Calculated properties

At the r2SCAN meta-GGA level, an N dangling bond (backed by three Ga) with added H near the interface of SiO2 on GaN(1-100) (distance from interface 2 into the GaN: 0.9 Å) (remark: one site in one model; a lower structure may be missing; not checked against measurements) shows a binding energy of H relative to a free H atom (positive if bound), charge state 0 before and after binding of 4.94 eV, a H binding energy Eb (free-atom reference, EF at the GaN VBM, positive = bound) of 4.94 eV, a hydrogen binding energy referenced to the isolated atom (Fermi energy at the center of the GaN bandgap, positive if favorable) of 4.69 eV and a H binding energy Eb (free-atom reference, positive if bound, EF at the GaN CBM) of 3.51 eV.

According to r2SCAN+rVV10, the Ir(111) surface carrying 3.9 adsorbed chlorine atoms per nm², with no termination before adsorption (0.76 nm² surface cell) (remark: this method missed its lab check on level shifts) has a work function of 5.03 eV and a work function change relative to the unmodified surface of -0.62 eV.

At the HSE06 on r2SCAN geometries level, 4H-SiC (space group P6₃mc) with 1.56% of the C atoms replaced by Sn (7.6×10²⁰ cm⁻³) (periodically repeated neutral dopants, h site coordinated by 4 Si, r2SCAN lattice constants of the pristine host, site symmetry 3m, no SOC) (remark: this method missed its lab check; another form is close in energy, and other methods may prefer it; other states lie between the host-like edges) shows a calculated dopant-induced band-gap change ΔEg between host-derived band edges of 0.108 eV.

According to r2SCAN+rVV10, the band of the Ge-Si stretch of SiH3 bonded to Ge (mixed with the motion of the slab's own bonds; one mode per cell) at the reacting site after the step SiH4(g) → SiH3* + H* (at neighbouring atoms of two dimers in one row (bare Si and bare Ge)) on adsorbate-free Si(001)-(2x1) (cell area 2.4 nm²) (remark: the product may have lower forms) has a ν̃_harm of 352 1/cm and a harmonic wavenumber after deuteration (H → D) of 340 1/cm.

According to HSE06 on r2SCAN geometries, the coherent twin boundary on (111) in SiC in F-43m (a rotation twin, under 3% tensile strain along the plane's normal, counting the work against that constant stress, repeated every 36 Å) (remark: not checked against measurements; a shift away from the gap comes only from the repetition; not converged with the faults' spacing) has a calculated band gap reduction of -0.055 eV, a ΔEv relative to the perfect crystal of 0.015 eV and a conduction band minimum relative to that of the pristine bulk of 0.070 eV.

At the HSE06 on r2SCAN+rVV10 geometries level, Hf0.5Zr0.5O2 in the polar orthorhombic Pca2_1 structure with La replacing 6.25% and Ge replacing 3.12% of the cations, charge-balanced by vacancies on 1.56% of the O sites (0 GPa, one Zr15Hf14La2GeO63 quasirandom supercell, spatially uniform +P to −P switching, tetragonal pathway) (remark: includes an atom's hop to another site) shows a calculated bandgap energy (at the transition state) of 5.20 eV.

At the rev-vdW-DF2 level, the reaction Ti(NH3)Br* → Ti(NH3)* + Br* on N/Ti-terminated TiN(100) (remark: this method puts whole depositions too far uphill) shows a ΔE of reaction with adsorbates at infinite separation of 1.10 eV.

At the DD-RSH-CAM level, fluorine in an interstitial position in rhombohedral barium titanate (remark: the guest may have taken a host atom's site) shows a r_min(F–Ti), charge state q = +2 of 2.09 Å.

At the HSE06 ΔSCF on r2SCAN+rVV10 geometries level, a C atom (bonded to 3 H and In, and to Hf of the surface) of intact adsorbed InMe3 on hydroxylated monoclinic HfO2(-111), with 2.3 terminal OH and 2.3 bridging OH per nm² (coverage 0.76 per nm²) (remark: not checked against measurements) shows a C 1s BE shift relative to C coordinated to 3 H and one In in trimethylindium (TMI) vapor of -0.87 eV.

According to scalar-relativistic r2SCAN, an isolated pair of neutral Ca and As atoms (lowest electronic state found, spin-unrestricted) has a mean-square total spin ⟨S²⟩ at a distance of 1.1 Å of 0.75, a mean-square total spin ⟨S²⟩ at a distance of 1.2 Å of 0.75, a mean-square total spin ⟨S²⟩ at a distance of 1.3 Å of 0.75, a mean-square total spin ⟨S²⟩ at a distance of 1.4 Å of 0.75, a mean-square total spin ⟨S²⟩ at a distance of 1.5 Å of 0.75 and a mean-square total spin ⟨S²⟩ at a distance of 1.6 Å of 0.75.

At the HSE06 on r2SCAN+rVV10 geometries level, polar orthorhombic HfO2 (space group 29) with cation-site Y at 6.25% and compensating O vacancies on 1.56% of the O sublattice ((001) growth plane, -1% biaxial strain, disorder represented by a single quasi-random Hf30Y2O63 supercell) (remark: not checked against measurements) shows a calculated bandgap energy (counting any defect levels) of 4.94 eV.

According to r2SCAN+rVV10, a ferroelectric o-phase (Pca21) Hf0.5Zr0.5O2 (001) layer between two grounded Ti-terminated TiN (111) contacts (8 cation planes thick, ordered alloy, rock-salt TiN strained to fit the film, abrupt single-domain model, polarization counted from cubic fluorite, with 1/2 O removed for each outermost cation at its top interface, polarized toward the top interface, at the interface that the polarization points away from) (remark: not checked against measurements; the film became distorted at an interface) has an interfacial O–Ti contact density (O in the film, Ti in the electrode) of 22.7 per nm², a d_min(O_film–Ti_electrode) of 2.07 Å, an average O–Ti contact length (O in the film, Ti in the electrode) of 2.16 Å, an interfacial Zr–Ti contact density (Zr in the film, Ti in the electrode) of 13.9 per nm², a d_min(Zr_film–Ti_electrode) of 2.90 Å and an average Zr–Ti contact length (Zr in the film, Ti in the electrode) of 3.47 Å.

According to CCSD(T)//ωB97X-D3(BJ), the gas-phase dissociative electron attachment e⁻ + SiBr(NMe2) → SiBr⁻ + NMe2 (remark: not checked against measurements) has a reaction threshold energy from thermochemistry at 0 K of 2.69 eV.

According to r2SCAN+rVV10, an m-ZrO2 (011) slab in vacuum (P21/c, 8 cation layers) (pristine surfaces, ε_biaxial = +1.5%) (remark: not checked against measurements) has a σxx of the identically strained bulk (x ∥ 5.21 Å in-plane lattice vector, tensile > 0) of 4.29 GPa, a bulk stress σyy at the same strain (y in-plane and perpendicular to the 5.21 Å cell edge, tension positive) of 4.24 GPa, a magnitude of the in-plane shear stress along the 5.21 Å cell edge in the bulk crystal at the same strain of 0.61 GPa, a surface stress along the 5.21 Å cell edge (tensile positive) of -2.47 N/m, a diagonal component of the surface stress tensor perpendicular to the 5.21 Å lattice vector (tension taken as positive) of 1.18 N/m and a magnitude of the surface shear stress along the 5.21 Å cell edge of 0.28 N/m.

According to PBE0-D3(BJ)/SMD//B3LYP-D4 with no outer waters and a literature proton hydration energy, the aqueous equilibrium [Zn(C2H5O7P2)(H2O)4]⁻ ⇌ [Zn(C2H4O7P2)(H2O)3]²⁻ + H2O + H⁺ (ligand, in any protonation state: 1-hydroxyethane-1,1-diphosphonate) (remark: the same calculation in ωB97M-V/SMD missed its lab check; the method's mean absolute error on like measurements is 4.1 log units) has an acidity constant pK_a at 25 °C of 11.1.

According to transition-state theory on optB88-vdW//r2SCAN+rVV10, the reaction Hf(MeCp)2Me(OMe) → C14H19HfO* + H* (by C-H scission; Hf(MeCp)2Me(OMe) = methoxo(methyl)bis(methylcyclopentadienyl)hafnium) at a full inhibitor layer of ethanol (bound by EtOH → C2H5O* + ½ H2; 5.7 per nm²), less one molecule per cell, on clean Ru(0001) (1.57 nm² slab cell, gas phase at 10 Pa) (remark: not checked against measurements; an unconfirmed saddle; assumes that the H is carried off; the inhibitors move aside, over an unknown barrier; with estimated vibrations) has a log10 of the net rate per site in s⁻¹ at 150 °C, ignoring competing reactions of -4.0, a log10 of the net rate per site in s⁻¹ at 250 °C, ignoring competing reactions of -4.1 and a log10 of the net rate per site in s⁻¹ at 350 °C, ignoring competing reactions of -4.1.

According to rev-vdW-DF2//r2SCAN+rVV10, the reaction NH2* + aniline → NHPh* + NH3 (surface group's replacement) on β-Si3N4(10-10) terminated with 4.5 NH2 and 4.5 NH groups per nm² (1.32 nm² supercell) (remark: not checked against measurements) has an activation energy Ea measured from the adsorbed state of 1.60 eV, a TS energy relative to isolated reactants of 0.78 eV, a ΔE‡_rev (adsorbed products → TS) of 1.18 eV and an overall ΔE‡ including the desorption step (greatest rise from any state to any that follows it) of 1.60 eV.

At the ωB97M-V//ωB97X-D3(BJ) level, the gas-phase ion-pair formation e⁻ + Ir(Me-amd)2 → Ir(Me-amd)⁺ + Me-amd⁻ + e⁻ (Me-amd: N,N'-dimethylacetamidinato) (remark: not checked against measurements) shows a reaction threshold energy from thermochemistry at 0 K of 9.33 eV.

According to B2GP-PLYP-D3(BJ)//ωB97X-D3(BJ), dissociative electron capture by PH yielding P⁻ + H in the gas phase (remark: not checked against measurements) has a reaction threshold energy from thermochemistry at 0 K of 2.33 eV.

At the RPBE-D3//r2SCAN+rVV10 level, SiH3(NiPr2)-adsorbed hydroxylated α-Al2O3 (0001) surface, 15.3 bridging OH groups/nm² (intact molecule, surface coverage 0.73 nm^-2) (remark: not checked against measurements) shows an E_slab+ads − E_slab − E_ads,free of -0.73 eV.

According to HSE06 + Boltzmann transport with a constant mean free path, AgMo6S8 in R-3 (r2SCAN structure) (remark: the same calculation in r2SCAN missed its lab check) has an apparent charge-carrier density from the modulus of the mean Hall constant at 295 K of 1.66 ×10²² cm⁻³ and a Hall mobility at 295 K normalized to a 1 nm mean free path of 1.02 cm2/V·s.

According to harmonic transition-state theory on optB88-vdW//rev-vdW-DF2, the elementary step Ta(CH3)3Cl2* + Al(CH3)2* → Ta(CH3)3Cl* + Al(CH3)2Cl* on Al-terminated Al3Ta(110) (remark: the same calculation in rev-vdW-DF2 missed its lab check on barriers; only an estimate, as no saddle converged) has a common logarithm of the rate constant of the back reaction in s⁻¹ per site, at 300 °C and unit coverages of -5.1.

According to rev-vdW-DF2, WF adsorbed on the Si-terminated (112) surface of tetragonal WSi2 has a net atoms-in-molecules (AIM) charge of the adsorbate of 0.01 e, a ΔΦ (after minus before adsorption) at one adsorbate per 1.24 nm² of 0.23 eV and a highest harmonic vibrational frequency of the adsorbate of 622 1/cm.

According to RPBE//r2SCAN+rVV10, the reaction O-H* + O-Hf(NMe2)3* → (O)2Hf(NMe2)2* + HNMe2 (later ligand exchange; following O-H* + Hf(NMe2)4 → O-Hf(NMe2)3* + HNMe2; the grafted Hf is bonded to one O and one OH of the surface) on amorphous Ta2O5 with 4.7 OH/nm² (1.27 nm² surface cell) (remark: not checked against measurements; one patch of a glass that a learned potential made; the initial surface has a lower form) has an energy of reaction to the separated products of 0.60 eV, an overall reaction energy to separated products, best site found of -1.11 eV and an energy change of reaction up to the adsorbed products of -0.24 eV.